Calculated properties

| Compound | Symmetry | System | Functional | Remark | Result |
|---|---|---|---|---|---|
| hydrogenated amorphous silicon carbonitride (SiCN:H) with 39% H (modelled as Si36N22C28H54) | - | reaction Si-C + H2 → Si-H + H-C of one molecule with one Si-C bond, at the bond with the lowest transition state found | PBE0-D3(BJ) on r2SCAN+rVV10 geometries | barely checked against measurements; the glass is a bond-switching model; probably about 0.2 eV too low, to judge by coupled cluster on molecules | activation barrier (from the molecule's lowest state beside the bond) 1.86 eV |
| H/Si0.5Ge0.5(100)-(2×1) at a coverage of one H on each dimer atom | - | etch step (*Ge)(*GeH)(*Si)SiH + H2O(g) → (*GeH)(*Si)SiH(OH) + *GeH (H2O breaking the Si-Ge back bond), initial d(Si–H) = 1.49 Å, d(Si–Si) = 2.36 Å, d(Si–Ge) = 2.40 and 2.45 Å at the reacting Si, 2.40 Å bond cleaved, 1.22 nm² supercell | r2SCAN+rVV10 | one random arrangement of the alloy | length of the new Si-O bond in the product 1.66 Å; length of the new Ge-H bond in the product 1.54 Å |
| bixbyite indium oxide | - | Er replacing In, In site with C2 symmetry, neutral charge state, defect concentration 1 × 10²⁰ cm⁻³ | HSE06 (partly with r2SCAN force constants) + T-matrix and Boltzmann transport | the same calculation in r2SCAN missed its lab check | reduction of the lattice thermal conductivity at 300 K 4.0 %; added thermal resistivity at 300 K 3.3 m K/kW |
| anatase titanium dioxide | I4_1/amd | P replacing Ti, chemical potentials referenced to the elemental phases | r2SCAN with HSE06 band edges | not checked against measurements | formation energy with Fermi level in mid gap 3.68 eV; most stable charge with Fermi level in mid gap 1 e |
| NiSi(010) (clean surface, Pnma indexing, b = shortest axis) | - | surface Ni atom (bonded to 5 Si, and to Al of the adsorbate; 0.1 Å below the adsorbate-free surface's top heavy atom) beside reacted AlEt3 (split into C4H10Al (on Ni) and C2H5 (on Si)), at a coverage of 0.89/nm² | r2SCAN ΔSCF on r2SCAN+rVV10 geometries | its lab check passed, but had no case like this; the thin slab distorts; the surface is metastable, as it has a lower form; its calibration, in a metal, may not carry over; other products may be lower | core-level Ni 2p3/2 binding energy (from the Fermi level, calibrated to one measured line) 853.19 eV |
| indium arsenide (InAs) | P6_3mc | IDB* inversion domain boundary on (10-10), periodic images 30 Å apart | HSE06 on r2SCAN geometries | not checked against measurements | calculated band gap without the fault 0.387 eV |
| hexagonal molybdenum phosphide | - | orientation-averaged, single crystal, diffuse surface scattering (p = 0) | PBEsol + a Boltzmann size-effect model | not checked against measurements; its bulk resistivity comes from a calculation that missed its lab check | thin-film resistivity at 295 K (5 nm thick) 20.8 μΩ cm; thin-film resistivity at 295 K (10 nm thick) 15.6 μΩ cm; thin-film resistivity at 295 K (20 nm thick) 12.8 μΩ cm; thin-film resistivity at 295 K (50 nm thick) 11.2 μΩ cm |
| ruthenium (Ru) | Fm-3m | Cu_Ru at the (111) intrinsic stacking fault, ΔE = E(site) − E(bulk site) | PBEsol on rescaled r2SCAN geometries (VASP) | not checked against measurements | site energy (1.1 Å from the fault's middle, in hexagonal stacking) 0.308 eV; site energy (3.2 Å from the fault's middle, in cubic stacking) 0.062 eV; site energy (5.4 Å from the fault's middle, in cubic stacking) -0.063 eV |